First-principles data

Compound; Space group; Case; Functional; DOS within ~0.4 eV of EF [states/eV per atom]
Cu3SbS4; Pmn21; I substituting for S (site 3 of 3), 1 in 16; r2SCAN+D4+SOC; 0.322